rutile TiO2 with 1 In for Ti and 1 Ta for Ti in 16 formula units, lowest arrangement found, stress-free, space group Cm, the ideal rutile cell's axes a ≤ b, single domain at 0 K and fixed strain; DFT-LDA (remark: the same calculation in r2SCAN+rVV10 missed its lab check; the rutile cell can't hold a distortion that may lower it; functionals disagree on how polar it is; the cell is polar, so this may be a frozen ferroelectric's response; undoped rutile TiO2 comes out much too soft); directionally averaged static relative permittivity ε_r: 492; a-axis static dielectric constant: 228; zero-frequency dielectric constant for E ∥ b: 228; static permittivity ε_c: 1020
polar orthorhombic (Pca21) Hf0.5Zr0.5O2 with Ho on 12.5% of the cation sites and compensating vacancies on 3.12% of the O sites, stress-free, one quasi-random Hf14Zr14Ho4O62 cell; GGA-PBEsol; mean static dielectric constant at fixed strain: 25.7; static dielectric constant along the long a axis at fixed strain: 21.7; ε_22^S (static): 25.9; static dielectric tensor component ε_33 at fixed strain, with 3 along the polar axis c: 29.6
Ce-doped tetragonal HfO₂ (P42/nmc) with 12.5% of the cation sites substituted, epitaxially strained to the (001) plane of the polar phase at -2% biaxial strain, in its own lowest-energy orientation, single Hf₂₈Ce₄O₆₄ SQS; r2SCAN+rVV10 (remark: this method missed its lab check; the tetragonal cell is distorted, and is tetragonal only on average; the cell is held, and may deform if free); mean static dielectric constant at fixed strain: 35.2; out-of-plane static permittivity at constant strain, with the four-fold axis perpendicular to the film: 20.1; smallest principal static relative permittivity, strain-clamped: 20.0; middle principal static relative permittivity at fixed strain: 35.3; maximum principal value of the clamped static dielectric tensor (constant strain): 50.2
tetragonal (P42/nmc) ZrO2 with Ga on 9.38% of the cation sites and V on 9.38% of the cation sites, stress-free, one quasi-random Zr26Ga3V3O64 cell; r2SCAN+rVV10 (remark: this method missed its lab check; the tetragonal cell is distorted, and is tetragonal only on average; functionals disagree widely); mean static dielectric constant at fixed strain: 33.9; smallest principal static relative permittivity, strain-clamped: 19.2; middle principal static relative permittivity at fixed strain: 34.4; maximum principal value of the clamped static dielectric tensor (constant strain): 48.0